We ran r²SCAN on Pd5Zr4Ca (space group P4/mmm) (remark: metallic, and in good metals electrons carry most of the heat) and found that its bulk modulus divided by modulus of rigidity is 3.64, its longitudinal sound velocity is 4.29 km/s, its sound velocity vT (shear mode) is 1.92 km/s, its average sound velocity is 2.17 km/s, its Debye temperature is 240 K and its minimum lattice contribution to the thermal conductivity is 0.62 W m-1 K-1. When NaEu(C2O4)(SO3)·3H2O (space group P-1) is calculated with r2SCAN+rVV10, the bulk modulus divided by modulus of rigidity is 2.32, the longitudinal sound velocity is 4.44 km/s, the sound velocity vT (shear mode) is 2.32 km/s, the average sound velocity is 2.60 km/s, the Debye temperature is 353 K and the minimum lattice contribution to the thermal conductivity is 1.1 W m-1 K-1. We ran r²SCAN on HgYb (space group Pm-3m) (remark: metallic, and in good metals electrons carry most of the heat) and found that its bulk modulus divided by modulus of rigidity is 2.01, its longitudinal sound velocity is 2.70 km/s, its sound velocity vT (shear mode) is 1.47 km/s, its average sound velocity is 1.64 km/s, its Debye temperature is 167 K and its minimum lattice contribution to the thermal conductivity is 0.36 W m-1 K-1. When MoNb2B6 (space group P6/mmm) is calculated with r²SCAN (remark: metallic, and in good metals electrons carry most of the heat), the bulk modulus divided by modulus of rigidity is 1.53, the longitudinal sound velocity is 8.81 km/s, the sound velocity vT (shear mode) is 5.21 km/s, the average sound velocity is 5.77 km/s, the Debye temperature is 823 K and the minimum lattice contribution to the thermal conductivity is 2.5 W m-1 K-1. We ran r2SCAN+rVV10 on SrSn2Cl6·5H2O (space group C2/c) and found that its bulk modulus divided by modulus of rigidity is 1.92, its longitudinal sound velocity is 3.47 km/s, its sound velocity vT (shear mode) is 1.92 km/s, its average sound velocity is 2.14 km/s, its Debye temperature is 260 K and its minimum lattice contribution to the thermal conductivity is 0.68 W m-1 K-1. We ran r²SCAN on Mg2TiPd3 (space group P4/mmm) (remark: metallic, and in good metals electrons carry most of the heat) and found that its bulk modulus divided by modulus of rigidity is 3.92, its longitudinal sound velocity is 4.34 km/s, its sound velocity vT (shear mode) is 1.89 km/s, its average sound velocity is 2.14 km/s, its Debye temperature is 253 K and its minimum lattice contribution to the thermal conductivity is 0.71 W m-1 K-1. We ran r²SCAN on InSr2Ge2 (space group P4/mbm) (remark: metallic, and in good metals electrons carry most of the heat) and found that its bulk modulus divided by modulus of rigidity is 1.35, its longitudinal sound velocity is 4.01 km/s, its sound velocity vT (shear mode) is 2.45 km/s, its average sound velocity is 2.71 km/s, its Debye temperature is 267 K and its minimum lattice contribution to the thermal conductivity is 0.55 W m-1 K-1. We ran r2SCAN+U on Co2ZrGe4O12 (space group P4/nbm) and found that its bulk modulus divided by modulus of rigidity is 2.36, its longitudinal sound velocity is 6.68 km/s, its sound velocity vT (shear mode) is 3.48 km/s, its average sound velocity is 3.89 km/s, its Debye temperature is 513 K and its minimum lattice contribution to the thermal conductivity is 1.5 W m-1 K-1.